Calculated properties

Compound  Case  Method  Remark  Result
gaseous GeMe3(OH)  name: hydroxytrimethylgermane  G0W0@ωB97X-D3(BJ)//ωB97X-D3(BJ)  not checked against measurements  binding energy of occupied level 10, counted from the highest, with levels of like energy grouped 22.2 eV; binding energy of occupied level 11, counted from the highest, with levels of like energy grouped 23.1 eV; binding energy of occupied level 12, counted from the highest, with levels of like energy grouped 30.1 eV
gaseous SiHF2I  name: difluoroiodosilane  G0W0@ωB97X-D3(BJ)//ωB97X-D3(BJ)  not checked against measurements  binding energy of occupied level 10, counted from the highest, with levels of like energy grouped 22.1 eV; binding energy of occupied level 11, counted from the highest, with levels of like energy grouped 38.0 eV
gaseous BCl2(NH2)  name: aminodichloroborane  G0W0@ωB97X-D3(BJ)//ωB97X-D3(BJ)  not checked against measurements  binding energy of occupied level 10, counted from the highest, with levels of like energy grouped 25.3 eV; binding energy of occupied level 11, counted from the highest, with levels of like energy grouped 26.0 eV; binding energy of occupied level 12, counted from the highest, with levels of like energy grouped 28.4 eV